First-principles data

| Formula | Space group | System | Method | Remark | Result | measured |
|---|---|---|---|---|---|---|
| B-V2O5 | C2/c | - | HSE06 | - | computed max. energy gap near E_F 2.559 eV; computed electronic gap between occupied and empty levels 2.559 eV | V2O5 (Pmmn): band gap = 2.2 eV (indirect) |
| KNaZnO2 | No. 15 | (001) face, 6.7 Å slab | LDA | doubtful: it includes the strain energy of another functional's geometry | E_surf 0.64 J m⁻² | - |
| HfTaSe2Te2 | No. 8 | 2D sheet, number of layers: 2 | GAM | - | N(E) within ~0.2 eV of E_F 0.480 states/eV per atom | - |
| Th2NBiO | No. 119 | - | GGA-PBEsol | - | computed E_gap 0.31 eV | - |
| Sr2LuNbO6 | P21/c | (010) surface, 8.7 Å film | HSE06 | - | EA 2.01 eV | - |
| HgSnAs2 | No. 122 | neutral He at an interstitial site, 32-atom simulation cell | HSE06 | - | computed electronic gap between occupied and empty levels 0.017 eV | - |
| BaCuGe3 | No. 42 | - | GGA-PBEsol | - | B_0 70 GPa | - |
| CsMnBiCl6 | No. 149 | (11-20) face, 10.2 Å slab | AM05 | doubtful: it includes the strain energy of another functional's geometry | E_surf 0.16 J m⁻² | - |
| Pt6Cu2Zn | No. 69 | - | r²SCAN | - | unit-cell parameter a 3.890 Å; lattice constant b 11.26 Å; lattice parameter c 11.69 Å; density ρ 17.69 g cm⁻³; average nearest-neighbor distance 2.633 Å; mean bond length at the Cu site for 12-fold coordination 2.679 Å | - |
| ScAgH4Cr2O10 | No. 2 | neutral H self-interstitial, 36-atom simulation cell | PBEsol+U | doubtful: differences from other cells or methods may come from unequal k-meshes, smearings or other settings | largest local spin magnetic moment μ_spin 1.039 μB | - |
| Sc4As3S | Cmmm | - | r2SCAN+SOC | - | N(E) within ~0.4 eV of E_F 0.261 states/eV per atom | - |
| Ba2NCl | No. 166 | O-on-Cl substitution, doped with 14.3% oxygen | r2SCAN+D3(BJ)-ATM | - | M_tot per cell 1 μB; largest local spin magnetic moment μ_spin 0.186 μB | - |
| Ti6CO2 | P-31m | B substituting for O, 1 in 6 | LAK | - | N(E) within ~0.4 eV of E_F 0.729 states/eV per atom | - |
| MgNi2P2 | I4/mmm | Cu substituting for Ni, 1 in 10 | r²SCAN | - | N(E) within ~0.4 eV of E_F 0.378 states/eV per atom | - |
| Cd3Zn5S2Te6 | No. 8 | Ga-on-Cd substitution (next to 1 S and 3 Te), substitution level 1/6 | SCAN+rVV10 | doubtful: it includes the strain energy of another functional's geometry | energy of substitution 0.90 eV | - |
| Ta2NbWC2 | No. 156 | (11-20) face, 7.7 Å slab | r2SCAN+SOC | doubtful: it includes the strain energy of another functional's geometry | E_surf 3.56 J m⁻² | - |